Computed values

When the Y–P complex (Y<sub>Ge</sub>–P<sub>Ge</sub>) in hexagonal germanium oxide is calculated with hybrid DFT (HSE06) (remark: the host may rearrange around P_Ge–Y_Ge(+2); shallow levels aren't counted), the highest stable q is 2 e.
We ran hybrid DFT (HSE06) on the vacancy–Ge complex (V<sub>O</sub>–Ge<sub>Ga</sub>) in β-gallia (remark: Ge_Ga–v_O(+3) is lower with its parts further apart; shallow levels aren't counted) and found that its highest stable q is 3 e.